According to DFT (PBEsol), Sc2FeCo3 (space group No. 166) (remark: doubtful: two programs disagree under PBEsol) has a total magnetic moment per atom of 0.60 Bohr magnetons per atom.